First-principles data

formula & case & functional & remark & result \\
\hline
amorphous oxide with a metal composition of In:Ga:Zn = 2:2:1 & Ga atom (bonded to 4 O; 3.11 Å from the defect) at interstitial H (charge -1; as H on metal; nearest metals Zn at 1.8 Å, In at 1.8 Å, Ga at 2.5 Å, Ga at 3.1 Å and In at 3.2 Å) & LAK on r²SCAN geometries & such values missed their lab check; a learned potential made the glass; usually not the lowest form at this charge & C_Q (e²qQ/h) of ⁷¹Ga 27.0 MHz \\
amorphous InGaZnO4 of low density (5.24 g/cm³) & Ga atom (bonded to 4 O; 3.01 Å from the defect) at an O vacancy holding one H (charge +1; as H on metal; the missing O was bonded to 1 Ga and 2 Zn; nearest metals Ga at 1.9 Å, Zn at 2.1 Å, Zn at 2.2 Å, Zn at 3.0 Å and Ga at 3.0 Å) & LAK on r²SCAN geometries & such values missed their lab check; a learned potential made the glass; includes a lasting rearrangement of the glass; the sign means little, as η is near 1 & C_Q (e²qQ/h) of ⁷¹Ga 14.8 MHz \\
amorphous oxide with a metal composition of In:Ga:Zn = 4:2:3 & Ga atom (bonded to 5 O at 1.84 to 2.10 Å), defect-free, melt-quenched sample 2 & r²SCAN with semicore states & such values missed their lab check; a learned potential made the glass & C_Q (e²qQ/h) of ⁷¹Ga 13.5 MHz \\
amorphous oxide with a metal composition of In:Ga:Zn = 2:1:2 & Ga atom (bonded to 4 O at 1.79 to 1.87 Å) (the higher in coupling of 2 such), defect-free, melt-quenched sample 4 & r²SCAN with semicore states & such values missed their lab check; a learned potential made the glass & C_Q (e²qQ/h) of ⁷¹Ga -14.4 MHz \\
amorphous oxide with a metal composition of In:Ga:Zn = 3:1:2 & Ga atom (bonded to 4 O; 3.40 Å from the defect) at an O vacancy (charge 0; the missing O was bonded to 4 In; nearest metals In at 1.7 Å, In at 2.1 Å, In at 2.2 Å, In at 2.4 Å and Ga at 3.4 Å) & LAK on r²SCAN geometries & such values missed their lab check; a learned potential made the glass; includes a lasting rearrangement of the glass; the sign means little, as η is near 1 & C_Q (e²qQ/h) of ⁷¹Ga 16.0 MHz \\
amorphous In-Ga oxide (In:Ga = 1:1) & Ga atom (bonded to 5 O; 3.22 Å from the defect) at an O vacancy holding two H (charge 0; as two H on metals; the missing O was bonded to 1 In and 2 Ga; nearest metals Ga at 1.9 Å, Ga at 2.0 Å, In at 2.2 Å, In at 3.2 Å and Ga at 3.2 Å) & LAK on r²SCAN geometries & such values missed their lab check; a learned potential made the glass; the sign means little, as η is near 1 & C_Q (e²qQ/h) of ⁷¹Ga -19.1 MHz \\
amorphous Ga-Zn-O with Ga:Zn = 5:1 & Ga atom (bonded to 5 O; 3.88 Å from the defect) at an O vacancy holding two H (charge +2; as one H on metal and a hydroxyl; the missing O was bonded to 2 Ga and 2 Zn; nearest metals Ga at 1.8 Å, Zn at 2.2 Å, Ga at 2.3 Å, Zn at 2.5 Å and Ga at 3.2 Å) & HSE06 on r²SCAN geometries & such values missed their lab check; a learned potential made the glass & C_Q (e²qQ/h) of ⁷¹Ga 21.0 MHz \\
Ga$_2$O$_3$ in the amorphous state & Ga atom (bonded to 5 O; to 4 O without the defect; 3.90 Å from the defect) at an O vacancy (charge 0; the missing O was bonded to 3 Ga; nearest metals Ga at 1.6 Å, Ga at 1.6 Å, Ga at 1.9 Å, Ga at 3.4 Å and Ga at 3.5 Å) & LAK on r²SCAN geometries & such values missed their lab check; a learned potential made the glass; the sign means little, as η is near 1 & C_Q (e²qQ/h) of ⁷¹Ga 20.7 MHz \\
amorphous In-Ga-Zn oxide (In:Ga:Zn = 1:3:2) & Ga atom (bonded to 4 O; 3.44 Å from the defect) at interstitial H (charge -1; as a hydroxyl; nearest metals Ga at 2.5 Å, Zn at 2.5 Å, Ga at 2.6 Å, In at 3.0 Å and Zn at 3.4 Å) & r²SCAN & such values missed their lab check; a learned potential made the glass; metals trap two of the electrons, and in HSE06 such forms are almost never as stable as charge +1 & C_Q (e²qQ/h) of ⁷¹Ga -12.8 MHz; quadrupolar asymmetry parameter η$_Q$ 0.55 \\
amorphous oxide with a metal composition of In:Ga:Zn = 1:2:1 & Ga atom (bonded to 4 O at 1.83 to 1.89 Å) (the higher in coupling of 2 such), defect-free, melt-quenched sample 4 & r²SCAN & such values missed their lab check; a learned potential made the glass & C_Q (e²qQ/h) of ⁷¹Ga 24.4 MHz; quadrupolar asymmetry parameter η$_Q$ 0.57 \\
amorphous oxide with a metal composition of In:Ga:Zn = 1:3:6 & Ga atom (bonded to 4 O; to 5 O without the defect; 2.27 Å from the defect) at an O vacancy (charge +2; the missing O was bonded to 1 Ga and 3 Zn; nearest metals Zn at 2.1 Å, Ga at 2.3 Å, Zn at 2.5 Å, Zn at 2.6 Å and Zn at 3.1 Å) & HSE06 on r²SCAN geometries & such values missed their lab check; a learned potential made the glass; includes a lasting rearrangement of the glass & C_Q (e²qQ/h) of ⁷¹Ga 13.5 MHz \\
amorphous Ga-Zn-O with Ga:Zn = 2:1 & Ga atom (bonded to 5 O; to 4 O without the defect; 2.51 Å from the defect) at interstitial H (charge -1; as a hydroxyl; nearest metals Ga at 2.4 Å, Ga at 2.4 Å, Ga at 2.5 Å, Ga at 2.5 Å and Ga at 2.6 Å) & LAK on r²SCAN geometries & such values missed their lab check; a learned potential made the glass; metals trap two of the electrons, and in HSE06 such forms are almost never as stable as charge +1 & C_Q (e²qQ/h) of ⁷¹Ga 27.5 MHz \\
amorphous Ga-Zn oxide (Ga:Zn = 1:1) & Ga atom (bonded to 4 O at 1.80 to 1.86 Å) (the lower in coupling of 2 such), defect-free, quenched sample 1 & LAK on r²SCAN geometries & such values missed their lab check; a learned potential made the glass & C_Q (e²qQ/h) of ⁷¹Ga -18.0 MHz \\
amorphous In-Ga-O with In:Ga = 1:5 & Ga atom (bonded to 5 O; 3.69 Å from the defect) at an O vacancy (charge 0; the missing O was bonded to 3 Ga; nearest metals Ga at 1.5 Å, Ga at 1.8 Å, Ga at 2.1 Å, Ga at 3.2 Å and Ga at 3.5 Å) & HSE06 on r²SCAN geometries & such values missed their lab check; a learned potential made the glass & C_Q (e²qQ/h) of ⁷¹Ga -15.4 MHz \\
amorphous oxide with a metal composition of In:Ga:Zn = 1:1:4 & Ga atom (bonded to 4 O; 2.44 Å from the defect) at interstitial H (charge -1; as a hydroxyl; nearest metals Ga at 2.4 Å, Zn at 2.5 Å, Zn at 2.6 Å, Ga at 2.8 Å and Ga at 3.0 Å) & LAK on r²SCAN geometries & such values missed their lab check; a learned potential made the glass; it may ionize in a larger cell; metals trap two of the electrons, and in HSE06 such forms are almost never as stable as charge +1; the sign means little, as η is near 1 & C_Q (e²qQ/h) of ⁷¹Ga 24.8 MHz \\
amorphous Ga-Zn-O with Ga:Zn = 1:2 & Ga atom (bonded to 4 O at 1.81 to 1.87 Å), defect-free, melt-quenched sample 1 & HSE06 on r²SCAN geometries & such values missed their lab check; a learned potential made the glass & C_Q (e²qQ/h) of ⁷¹Ga -10.1 MHz \\
amorphous oxide with a metal composition of In:Ga:Zn = 2:1:1 & Ga atom (bonded to 4 O; 3.74 Å from the defect) at an O vacancy (charge 0; the missing O was bonded to 2 In and 2 Zn; nearest metals Zn at 1.6 Å, Zn at 1.9 Å, In at 2.1 Å, In at 2.5 Å and Ga at 3.4 Å) & HSE06 on r²SCAN geometries & such values missed their lab check; a learned potential made the glass & C_Q (e²qQ/h) of ⁷¹Ga 19.4 MHz \\
amorphous oxide with a metal composition of In:Ga:Zn = 2:3:1 & Ga atom (bonded to 4 O at 1.80 to 1.93 Å), defect-free, melt-quenched sample 2 & r²SCAN with semicore states & such values missed their lab check; a learned potential made the glass & C_Q (e²qQ/h) of ⁷¹Ga 25.1 MHz \\